According to r2SCAN with HSE06 band edges, potassium incorporated on the zirconium sublattice (K_Zr) in t-O2Zr (using elemental reference phases for the atomic chemical potentials) (remark: not checked against measurements) has a formation energy (E_F = E_g/2) of 8.15 eV and a defect charge state q (E_F at midgap) of -3 e.
According to harmonic transition-state theory on optB88-vdW//rev-vdW-DF2, the reaction BHN(CH3)2* → N(CH3)2* + BH* on Mo(111) (remark: the same calculation in rev-vdW-DF2 missed its lab check on barriers) has a log10 of the forward rate constant in s⁻¹ at 200 °C of 6.2, a log10 of the forward rate constant in s⁻¹ at 300 °C of 7.4, a log10 of the forward rate constant in s⁻¹ at 400 °C of 8.3 and a log10(k_rev/s⁻¹) at 300 °C, per site at unit coverages of 5.9.
At the LC-ωPBE-D3(BJ)/SMD//B3LYP-D4 level, Si–Si bond cleavage in the SiGeSn cluster model Si(SiH3)(SnH3)(OH)-SiH3 by OH⁻ in aqueous solution (plus 3 explicit H2O, etchant conc. 1 M, proceeding associatively) (remark: this method missed its lab check; in ωB97M-V/SMD it lies below a neighboring minimum, so is no barrier from that side) shows a Gibbs free energy of TS2 (Si–Si bond cleavage) relative to the separated reactants at 25 °C of 38.7 kJ/mol.
According to ωB97M-V//ωB97X-D3(BJ), the gas-phase dissociation FeF2(CO)2⁻ → FeF(CO)2 + F⁻ (remark: not checked against measurements; a ground state's spin is unsure; spin-contaminated) has a ΔE_diss(0 K) of 3.01 eV.
At the optB88-vdW//rev-vdW-DF2 level, rhombohedral ClSc in R-3m (remark: open d shells are described poorly without a U; only collinear orders in a small cell were searched) shows a net magnetic moment per f.u. of 0.74 μB and a maximum local magnetic moment of 0.68 μB.
According to r2SCAN+rVV10, the reaction Hf(NMe2)4 → C8H23HfN4* + H* (by C-H scission; Hf(NMe2)4 = tetrakis(dimethylamido)hafnium) at a full inhibitor layer of 1,3-dimethylimidazol-2-ylidene (bound by IMe → C5H7N2* + ½ H2; 3.4 per nm²) on bare Cu(111) surface (A = 1.48 nm² per cell) (remark: its electronic state is in doubt; the inhibitors move aside, over an unknown barrier) has a transition-state C–H distance (reacting atoms) of 2.06 Å, a transition-state H–Cu distance (reacting atoms) of 1.79 Å and a transition-state C–Cu distance (reacting atoms) of 3.33 Å.
At the RPBE on r2SCAN geometries level, gold incorporated on the aluminum sublattice (Au_Al) in tetragonal Al3Ti in I4/mmm (energetically preferred site among the inequivalent ones) (remark: not checked against measurements) shows a defect formation energy of dissolved Au, chemical potentials fixed by bulk Au and bulk Al of 0.11 eV.
According to HSE06 on r2SCAN geometries, an O atom (bonded to 1 In, 1 Ga and 2 Zn; 2.99 Å from the defect) at an O vacancy holding one H (charge +1; as H on metal; the missing O was bonded to 2 In and 2 Zn; nearest metals Zn at 1.9 Å, In at 2.1 Å, In at 2.9 Å, Zn at 3.1 Å and Ga at 3.1 Å) in amorphous InGaZnO_x (In/Ga/Zn molar ratio 3/1/2) (remark: such values missed their lab check; a learned potential made the glass) has a ¹⁷O NMR quadrupolar coupling parameter C_Q of 3.01 MHz.